Computed values

HSE06+SOC predicts that conduction electrons in Cd2Si2As3P (No. 5) has a highest power factor normalised by the relaxation time at 300 K with a Seebeck coefficient of magnitude no less than 100 microvolts per K of 3.5 ×10¹⁰ W/(m K² s) and a highest power factor normalised by the relaxation time at 600 K with a Seebeck coefficient of magnitude no less than 100 microvolts per K of 48 ×10¹⁰ W/(m K² s).